hexagonal Hf4AlC2Se [No. 187], (11-20) facet, 6.6 Å thick layer by r2SCAN+SOC (remark: doubtful: it includes the strain energy of another functional's geometry) -> surface energy 2.21 J/m²
La2Zn3Al6 [P-62m], (10-10) surface, 20.1 Å film by DFT-PBEsol -> surface energy 1.39 J/m²
monoclinic La2Ni2Ga [No. 15], (010) facet, 11.0 Å thick layer by HSEsol (remark: doubtful: it includes the strain energy of another functional's geometry) -> surface energy 1.22 J/m²
post-perovskite CaSnO3, (110) facet, 6.0 Å thick layer by mBEEF (remark: doubtful: it includes the strain energy of another functional's geometry) -> surface energy 1.38 J/m²
Al5P4Sb [Cm], (010) surface, 4.0 Å film by HSE12s (remark: doubtful: it includes the strain energy of another functional's geometry) -> surface energy 0.70 J/m²
orthorhombic Ca2VO4 [No. 55], (010) facet, 9.2 Å thick layer by LDA+U (remark: doubtful: it includes the strain energy of another functional's geometry) -> surface energy 1.60 J/m²
quaternary Heusler MnRhCoSn, (110) facet, 6.4 Å thick layer by DFT-HSE06 (remark: doubtful: it includes the strain energy of another functional's geometry) -> surface energy 1.64 J/m²
Mg4IrPtIn2 [P-6m2], (11-20) surface, 4.6 Å film by DFT-PBEsol -> surface energy 0.94 J/m²
Rb2PdI6 [Fm-3m], (111) surface, 6.4 Å film by DFT-PBEsol -> surface energy 0.07 J/m²
Na2Cu2ZrS4 [C2/m], (001) surface, 6.5 Å film by DFT-PBEsol -> surface energy 0.33 J/m²
trigonal Nb6CN2 [No. 162], (10-10) facet, 9.2 Å thick layer by rev-vdW-DF2 (remark: doubtful: it includes the strain energy of another functional's geometry) -> surface energy 2.98 J/m²
monoclinic MgZn2O3 [No. 9], (010) facet, 4.8 Å thick layer by rigid-ion Morse (force field) -> surface energy 1.29 J/m²
monoclinic SrAg3Ga2 [No. 12], (110) facet, 4.1 Å thick layer by DFT-r2SCAN -> surface energy 0.88 J/m²
cubic TiMo3 [No. 225], (110) facet, 11.0 Å thick layer by DFT-PBEsol -> surface energy 2.82 J/m²
YSc2S3 [P-3m1], (11-20) surface, 7.4 Å film by DFT-HSE06 (remark: doubtful: it includes the strain energy of another functional's geometry) -> surface energy 1.03 J/m²
Au6CuIn2 [P42/mnm], (001) surface, 8.0 Å film by DFT-PBEsol -> surface energy 1.15 J/m²
rhombohedral Sc2AsS [No. 166], (11-20) facet, 3.7 Å thick layer by CHGNet 0.3.0 (machine-learned potential) -> surface energy 0.60 J/m²
trigonal Co2NiCu3 [No. 156], (11-20) facet, 3.7 Å thick layer by DFT-PBEsol -> surface energy 2.35 J/m²
tetragonal Ti4O5 [No. 87], (001) facet, 8.3 Å thick layer by DFT-PBEsol -> surface energy 1.05 J/m²
hexagonal Hf2NiAsP [No. 194], (10-10) facet, 9.8 Å thick layer by DFT (LDA) (remark: doubtful: it includes the strain energy of another functional's geometry) -> surface energy 2.24 J/m²
monoclinic Rh7In3 [No. 12], (100) facet, 13.7 Å thick layer by PET-OMat-S (machine-learned potential) -> surface energy 1.39 J/m²
rhombohedral Au2AgSn4 [No. 166], (10-11) facet, 7.8 Å thick layer by DFT-PBEsol (remark: doubtful: this method may have relaxed the cell to another structure than the given one) -> surface energy 0.59 J/m²
triclinic CsSnSe3 [No. 2], (100) facet, 17.7 Å thick layer by DFT-r2SCAN -> surface energy 0.16 J/m²
La2RuSi [R3m], (11-20) surface, 10.4 Å film by DFT-HSE06 (remark: doubtful: it includes the strain energy of another functional's geometry) -> surface energy 0.91 J/m²
trigonal Fe5Co [No. 164], (11-20) facet, 7.9 Å thick layer by MACE-MPA-0 (machine-learned potential) -> surface energy 2.50 J/m²
rhombohedral Sc2Pd2Sn [No. 166], (0001) facet, 14.7 Å thick layer by DFT (LDA) (remark: doubtful: it includes the strain energy of another functional's geometry) -> surface energy 1.52 J/m²
monoclinic Au2GaTe3 [No. 9], (010) facet, 13.1 Å thick layer by WC (remark: doubtful: it includes the strain energy of another functional's geometry) -> surface energy 0.39 J/m²
tetragonal InGa2As2Sb [No. 119], (100) facet, 8.4 Å thick layer by DFT-PBEsol -> surface energy 0.56 J/m²
tetragonal Ta3Au2 [No. 139], (001) facet, 22.8 Å thick layer by DFT (LDA) (remark: doubtful: it includes the strain energy of another functional's geometry) -> surface energy 2.06 J/m²
hexagonal TaCu2 [No. 191], (11-20) facet, 6.3 Å thick layer by DFT-PBEsol -> surface energy 2.52 J/m²
tetragonal Zr8Bi [No. 139], (001) facet, 6.3 Å thick layer by DFT-r2SCAN -> surface energy 1.50 J/m²
tetragonal Co4Zn [No. 87], (101) facet, 8.9 Å thick layer by DFT-HSE06 (remark: doubtful: it includes the strain energy of another functional's geometry) -> surface energy 1.80 J/m²